Computed values

Formula	Symmetry	Case	measured	Method	Result
BaHgIn	Imm2, orthorhombic	-	-	r²SCAN	density 7.76 g/cm3; formation energy ΔE_cp relative to the most competing phases -7 meV atom⁻¹; density of states at the Fermi level 0.44 per eV per atom
CuGe₄O₁₂Y₂	P1̄, triclinic	-	-	r²SCAN	density 4.79 g/cm3; formation energy ΔE_cp relative to the most competing phases 25 meV atom⁻¹; cohesive energy 5.53 eV/atom
Ag₂Ba₃Li₅	P4/mbm, tetragonal	-	-	r²SCAN	density 3.50 g/cm3; cohesive energy 2.07 eV/atom
BaO₉Si₄	P321, trigonal	-	-	r²SCAN	density 3.98 g/cm3; formation energy ΔE_cp relative to the most competing phases 30 meV atom⁻¹; cohesive energy 6.39 eV/atom
GeO₂₀Sb₁₂	I23, cubic	-	-	r²SCAN	density 6.22 g/cm3; formation energy ΔE_cp relative to the most competing phases 64 meV atom⁻¹; cohesive energy 4.14 eV/atom
O₆PdSrTe	P312, trigonal	-	-	r2SCAN+rVV10	density 5.55 g/cm3; formation energy ΔE_cp relative to the most competing phases -61 meV atom⁻¹; cohesive energy 4.45 eV/atom
B2 AlCo	-	-	density 6.14 g/cm³ (B2, from lattice parameters)	GGA-PBEsol	density 6.34 g/cm3; formation energy ΔE_cp relative to the most competing phases -108 meV atom⁻¹; density of states at the Fermi level 0.35 per eV per atom
NOTi₃	Imm2, orthorhombic	-	-	r2SCAN+rVV10	density 5.19 g/cm3; formation energy ΔE_cp relative to the most competing phases 54 meV atom⁻¹; cohesive energy 6.47 eV/atom; density of states at the Fermi level 0.66 per eV per atom
CuIn2AsTe2	I-4m2	-	-	r²SCAN	density 5.80 g/cm3; formation energy ΔE_cp relative to the most competing phases 2 meV atom⁻¹; cohesive energy 3.06 eV/atom
C₂V₅	C2/m, monoclinic	-	-	r²SCAN	density 5.85 g/cm3; formation energy ΔE_cp relative to the most competing phases 53 meV atom⁻¹; cohesive energy 5.93 eV/atom; density of states at the Fermi level 0.52 per eV per atom
La3ScO6	R-3	-	-	r²SCAN	density 5.61 g/cm3; formation energy ΔE_cp relative to the most competing phases 44 meV atom⁻¹; cohesive energy 7.00 eV/atom
RhSnY	P6̄2m, hexagonal	-	-	r²SCAN	density 8.20 g/cm3; formation energy ΔE_cp relative to the most competing phases -52 meV atom⁻¹; cohesive energy 5.21 eV/atom; density of states at the Fermi level 0.55 per eV per atom
B₄Co₄ThY	P4/mmm, tetragonal	-	-	r²SCAN	density 8.18 g/cm3; formation energy ΔE_cp relative to the most competing phases 0 meV atom⁻¹; cohesive energy 5.88 eV/atom; density of states at the Fermi level 0.29 per eV per atom
In₄LiZr₃	I4/mmm, tetragonal	-	-	GGA-PBEsol	density 7.40 g/cm3; formation energy ΔE_cp relative to the most competing phases 14 meV atom⁻¹; density of states at the Fermi level 0.61 per eV per atom
AsInMg₂N₄	Pmn2₁, orthorhombic	-	-	r²SCAN	density 4.79 g/cm3; formation energy ΔE_cp relative to the most competing phases -12 meV atom⁻¹; cohesive energy 4.01 eV/atom
CuGe₃Sr	I4mm, tetragonal	-	-	r²SCAN	density 6.15 g/cm3; formation energy ΔE_cp relative to the most competing phases 42 meV atom⁻¹; cohesive energy 3.80 eV/atom; density of states at the Fermi level 0.20 per eV per atom
Mn₃O₆W	R3̄, rhombohedral	-	-	r2SCAN+U	density 6.18 g/cm3; formation energy ΔE_cp relative to the most competing phases 14 meV atom⁻¹
O₈Pt₄Rb	R3̄m, rhombohedral	-	-	HSE	density 7.26 g/cm3; formation energy ΔE_cp relative to the most competing phases 66 meV atom⁻¹
ClSSr	Cmce, orthorhombic	-	-	r2SCAN+rVV10	density 3.33 g/cm3; formation energy ΔE_cp relative to the most competing phases 79 meV atom⁻¹; cohesive energy 4.33 eV/atom
Au₃Cd	Pm3̄m, cubic	-	-	r²SCAN	density 16.20 g/cm3; formation energy ΔE_cp relative to the most competing phases -5 meV atom⁻¹; cohesive energy 2.99 eV/atom; density of states at the Fermi level 0.29 per eV per atom
RbRhP	P4/nmm	-	-	r²SCAN	density 4.15 g/cm3; formation energy ΔE_cp relative to the most competing phases -5 meV atom⁻¹; cohesive energy 3.91 eV/atom; density of states at the Fermi level 0.51 per eV per atom
PtSi₂Zr₂	C2/m, monoclinic	-	-	r²SCAN	density 8.42 g/cm3; formation energy ΔE_cp relative to the most competing phases 40 meV atom⁻¹; cohesive energy 6.37 eV/atom; density of states at the Fermi level 0.46 per eV per atom
Fe₃Li₄MnO₈	C2/m, monoclinic	-	-	r2SCAN+U	density 4.29 g/cm3; formation energy ΔE_cp relative to the most competing phases 33 meV atom⁻¹
LaZr9O20	P1	-	-	r²SCAN	density 5.97 g/cm3; formation energy ΔE_cp relative to the most competing phases 80 meV atom⁻¹; cohesive energy 7.34 eV/atom
CeFe2Al8	Pbam	-	-	r²SCAN	density 4.33 g/cm3; formation energy ΔE_cp relative to the most competing phases -22 meV atom⁻¹; cohesive energy 4.17 eV/atom; density of states at the Fermi level 0.31 per eV per atom
AlSb	-	-	density 4.23 g/cm³ (zincblende), cohesive energy 3.52 eV per atom	r²SCAN	density 4.19 g/cm3; formation energy ΔE_cp relative to the most competing phases -270 meV atom⁻¹; cohesive energy 3.34 eV/atom
BiCu₃Se₄	I4̄2m, tetragonal	-	-	r2SCAN+rVV10	density 6.45 g/cm3; formation energy ΔE_cp relative to the most competing phases 50 meV atom⁻¹; cohesive energy 3.43 eV/atom; density of states at the Fermi level 0.55 per eV per atom
AgMnInTe3	I-42d	-	-	r²SCAN	density 5.52 g/cm3; formation energy ΔE_cp relative to the most competing phases 8 meV atom⁻¹; cohesive energy 2.99 eV/atom
N₂TiV	R3̄m, rhombohedral	-	-	r²SCAN	density 5.68 g/cm3; formation energy ΔE_cp relative to the most competing phases 27 meV atom⁻¹; cohesive energy 6.36 eV/atom; density of states at the Fermi level 0.12 per eV per atom
Cd₅S₄Se	P6₃mc, hexagonal	without spin polarization	-	r2SCAN+rVV10	density 4.97 g/cm3; cohesive energy 2.94 eV/atom
Ge₂LaPdRh	P4/nmm, tetragonal	-	-	r²SCAN	density 8.58 g/cm3; formation energy ΔE_cp relative to the most competing phases 14 meV atom⁻¹; cohesive energy 5.15 eV/atom; density of states at the Fermi level 0.58 per eV per atom
NiP₄Si₃	I4̄2m, tetragonal	-	-	r²SCAN	density 3.20 g/cm3; formation energy ΔE_cp relative to the most competing phases -14 meV atom⁻¹; cohesive energy 4.32 eV/atom